DFT results

* YTi2In4 in I4/mmm: r2SCAN meta-GGA volume 22.0 Å³/atom
* Lu3Ir in Pnma, No. 62: r2SCAN meta-GGA resistivity times mean free path along worst axis 31.0 ×10⁻¹⁶ Ω m²